First-principles data

Formula  Symmetry  Case  Method  Seebeck coefficient at 300 K and an electron concentration of 10²⁰ cm⁻³ with a scattering rate proportional to the density of states [uV/K]  p-type Seebeck coefficient S (10²⁰ cm⁻³, 300 K, DOS-proportional scattering) [uV/K]
rhombohedral CuGeAsS  R3m  temperature: 300, bands: hse06, doping: 20  Boltzmann transport with scattering in proportion to the density of states (r2SCAN's bands fitted to HSE06's, with spin-orbit coupling)  -17  74
Sc8OsAu2  C2/m  temperature: 300, doping: 20  scattering in proportion to the density of states in r2SCAN with spin-orbit coupling  20  19
orthorhombic CsCuZrSe3  Cmcm  temperature: 300, doping: 20  scattering in proportion to the density of states in r2SCAN  -179  86
tetragonal Zr2Ni2GaSb  I-42d  temperature: 300, doping: 20  scattering in proportion to the density of states in r2SCAN with spin-orbit coupling  -144  248
AuInSe2  I-42m  temperature: 300, doping: 20  scattering in proportion to the density of states in r2SCAN with spin-orbit coupling  -27  173